monoclinic La2Zr2GeO9 [C2/m], neutral Zr antisite on the La site (ZrLa) (14-fold site), vs. pure elements, 28 atoms/cell by hybrid DFT (HSE06) (remark: doubtful: it includes the strain energy of another functional's geometry) -> formation energy 3.64 eV
tetragonal Ag5InSn [P4/mmm], neutral Sn antisite on the Ag site (SnAg) (12-fold site), vs. pure elements, 28 atoms/cell by r2SCAN+SOC (remark: doubtful: it includes the strain energy of another functional's geometry) -> formation energy 0.62 eV
CaLaCuTe3 [Cmcm], neutral Cu interstitial, 36-atom cell, from the pure elements by r2SCAN+SOC (remark: doubtful: it includes the strain energy of another functional's geometry) -> formation energy 1.33 eV
tetragonal SrTi2Nb2O6 [P4/mmm], neutral Ti-site vacancy (VTi), vs. pure elements, 44 atoms/cell by DFT (PBEsol) -> formation energy 4.90 eV
trigonal Y3Pd2Zn [P-3m1], neutral Y-site vacancy (VY) (next to 7 Pd, 6 Y and 1 Zn), vs. pure elements, 36 atoms/cell by GAM (remark: doubtful: it includes the strain energy of another functional's geometry) -> formation energy 2.17 eV
Na2CdSnBr6 [R3], neutral Br-on-Na antisite (site 1 of 2), 30-atom cell, from the pure elements by DFT (r2SCAN) -> formation energy 3.91 eV
tetragonal Ca2HfPt4Ga3 [P-4m2], neutral Pt-site vacancy (VPt) (site 1 of 3), vs. pure elements, 30 atoms/cell by PET-OMat-S (machine-learned potential) -> formation energy 1.81 eV
tetragonal Zr3Ge2 [P4/mbm], neutral Zr-site vacancy (VZr) (4-fold site), Zr-rich environment, 30 atoms per supercell by DFT (PBEsol) -> formation energy 3.19 eV
Ta5CN4 [P-6m2], neutral C vacancy, 40-atom cell, from the pure elements by r2SCAN-L (remark: doubtful: it includes the strain energy of another functional's geometry) -> formation energy 2.12 eV
rhombohedral Y3Sc4N7 [R-3m], neutral Y antisite on the Sc site (YSc) (site 1 of 2), vs. pure elements, 42 atoms/cell by DFT (r2SCAN) -> formation energy 0.56 eV
La2Rh3PtP4 [C222], neutral C interstitial, 30-atom cell, from the pure elements by hybrid DFT (HSE06) (remark: doubtful: it includes the strain energy of another functional's geometry) -> formation energy 2.14 eV
monoclinic Ge7S2Te5 [Cm], neutral S antisite on the Te site (STe) (site 1 of 5), vs. pure elements, 56 atoms/cell by hybrid DFT (HSE06) (remark: doubtful: it includes the strain energy of another functional's geometry) -> formation energy -0.06 eV
rhombohedral ordered Hg0.25Zn0.75S0.75Se0.25 [R3m], neutral Se antisite on the S site (SeS) (site 5 of 6), vs. pure elements, 48 atoms/cell by PET-OMat-S+D3(BJ) (machine-learned potential) -> formation energy 0.38 eV
hexagonal Ta2W3C5 [P-6m2], neutral C-site vacancy (VC) (next to 6 Ta), vs. pure elements, 40 atoms/cell by MACE-MPA-0 (machine-learned potential) -> formation energy 1.57 eV
BaIrGa6 [P4/mmm], neutral Ga-on-Ir antisite, 32-atom cell, from the pure elements by vdW-DF-C09 (remark: doubtful: it includes the strain energy of another functional's geometry) -> formation energy 0.71 eV
tetragonal CaY2SnN [P4/mmm], neutral Y antisite on the Ca site (YCa), vs. pure elements, 30 atoms/cell by SevenNet-0 (machine-learned potential) -> formation energy -0.45 eV
BaAu2SnSb [I-4m2], neutral Sn vacancy, 25-atom cell, from the pure elements by r2SCAN+SOC (remark: doubtful: it includes the strain energy of another functional's geometry) -> formation energy 0.35 eV
monoclinic In3Ga4P6As [Cm], neutral In-site vacancy (VIn) (site 2 of 3), vs. pure elements, 28 atoms/cell by DFT (r2SCAN) -> formation energy 4.61 eV
tetragonal Si5C3 [I-42m], neutral C antisite on the Si site (CSi) (4-fold site), C-rich environment, 32 atoms per supercell by DFT (r2SCAN) -> formation energy -1.64 eV
tetragonal Cs2ThBr5I [I4mm], neutral Br-site vacancy (VBr) (3-fold site), vs. pure elements, 36 atoms/cell by r2SCAN+D3(BJ)-ATM -> formation energy 4.31 eV
Nb4GaC2 [R-3m], neutral Ga-on-C antisite, 28-atom cell, from the pure elements by DFT (PBEsol) -> formation energy 4.96 eV
hexagonal Sc4GaC2Bi [P-6m2], neutral Bi-site vacancy (VBi), vs. pure elements, 32 atoms/cell by hybrid DFT (HSE06) (remark: doubtful: it includes the strain energy of another functional's geometry) -> formation energy 1.32 eV
Pt2Pd8Bi [P-1], neutral Pd vacancy (site 3 of 4), 33-atom cell, from the pure elements by hybrid DFT (HSE06) (remark: doubtful: it includes the strain energy of another functional's geometry) -> formation energy 0.97 eV
monoclinic ordered Cd0.8Zn0.2S0.6Se0.4 [Cm], neutral interstitial H atom (H_i), vs. pure elements, 30 atoms/cell by DFT (r2SCAN) -> formation energy 2.14 eV
orthorhombic ZrNbCN [Pmm2], neutral Zr-site vacancy (VZr) (next to 2 C and 4 N), vs. pure elements, 32 atoms/cell by optB88-vdW (remark: doubtful: it includes the strain energy of another functional's geometry) -> formation energy 4.17 eV
Pd5BiAs [P4/mmm], neutral As-on-Bi antisite, 28-atom cell, from the pure elements by hybrid DFT (HSE06) (remark: doubtful: it includes the strain energy of another functional's geometry) -> formation energy 0.56 eV
monoclinic RbFeSe2 [C2/c], neutral Rb-site vacancy (VRb), vs. pure elements, 32 atoms/cell by DFT (PBEsol) -> formation energy 2.68 eV
monoclinic Pd5AuIn6 [P2/m], neutral interstitial C atom (C_i), vs. pure elements, 24 atoms/cell by r2SCAN+SOC (remark: doubtful: it includes the strain energy of another functional's geometry) -> formation energy 3.97 eV
Y6ScGaN8 [P2/m], neutral N vacancy (site 1 of 4), 32-atom cell, from the pure elements by DFT (PBEsol) -> formation energy 2.72 eV
rhombohedral Sc4AgCu2Zn [R-3m], neutral Zn antisite on the Ag site (ZnAg), vs. pure elements, 32 atoms/cell by hybrid DFT (HSE06) (remark: doubtful: it includes the strain energy of another functional's geometry) -> formation energy -0.27 eV
trigonal Ca3Cu2Zn2P4 [P-3m1], neutral Zn antisite on the P site (ZnP) (4-fold site), vs. pure elements, 44 atoms/cell by PET-OMat-S (machine-learned potential) -> formation energy 2.69 eV
monoclinic ordered Cd0.75Zn0.25S0.25Se0.75 [Pm], neutral Se-site vacancy (VSe) (site 3 of 3), vs. pure elements, 32 atoms/cell by hybrid DFT (HSE06) (remark: doubtful: it includes the strain energy of another functional's geometry) -> formation energy 2.49 eV